First-principles data

Cs2Si2S5 (I-42m) by r²SCAN => ε∞ (r2SCAN) 3.46
LiMn3O6 (Pmn21) by r2SCAN+U => maximum atomic magnetic moment μ_max 3.30 μ_B, magnetic polarization J 1.18 T, energy of the lowest non-ferromagnetic order relative to the ferromagnetic state 2.6 meV per magnetic atom
MoN (P-6m2) by r²SCAN => density 9.11 g/cm^3, cohesive energy Ec 5.67 eV per atom, Fermi-level density of states 0.53 per eV per atom [measured: MoN (hexagonal): density 9.2 g/cm³ (298 K)]
brucite magnesium hydroxide by r2SCAN+D3 => density 2.48 g/cm^3, energy above the convex hull of competing phases -20 meV atom⁻¹ [measured: density 2.38 g/cm³ (brucite)]